DFT results

Mo(N(CH3)2)4/purge/H2O/purge sequence for thermal ALD of Mo on Mo(321), doses: 10 Pa for 2 s then 100 Pa for 10 s, with 5 s purges by a mean-field microkinetic model on r²SCAN+rVV10//rev-vdW-DF2 (worse than guessing on published processes) (remark: this model missed its lab check; every site acts as a step edge in the model; the model has no sink for the precursor's carbon, so any that stays limits growth; saturation is unsure, as dense layers rebuild the surface; self-limited growth, with solid MoO2 favoured) → net Mo growth per cycle (300 °C) 0.23 atoms/nm²
three-step thermal ALD of MoSi2 with MoCl5, SiHCl3 and H2 pulses, in that order, on Si-terminated tetragonal MoSi2(112), doses: 10 Pa for 2 s then 100 Pa for 10 s then 100 Pa for 10 s, with 5 s purges by a mean-field microkinetic model on r²SCAN+rVV10//rev-vdW-DF2 (worse than guessing on published processes) (remark: this model missed its lab check; some by-products' volatility is assumed; saturation is unsure, as dense layers rebuild the surface; etching; that may be false, as this functional puts deposition too far uphill; the amount may depend on the film's assumed reach) → net Mo growth per cycle (300 °C) -4.3 atoms/nm², net Si growth per cycle (300 °C) -8.6 atoms/nm², net Mo growth per cycle (400 °C) -5.0 atoms/nm², net Si growth per cycle (400 °C) -10 atoms/nm²
thermal ALD cycle MoBr4 → purge → SiH3Cl → purge for Mo3Si on the Si-terminated (110) surface of Mo3Si, doses: 10 Pa for 2 s then 100 Pa for 10 s, with 5 s purges by a mean-field microkinetic model on r²SCAN+rVV10//rev-vdW-DF2 (worse than guessing on published processes) (remark: this model missed its lab check; growth from the precursor alone may be false; some by-products' volatility is assumed; self-limited growth, off the film's composition; the amount may depend on the film's assumed reach) → net Mo growth per cycle (300 °C) 16 atoms/nm², net Si growth per cycle (300 °C) 32 atoms/nm²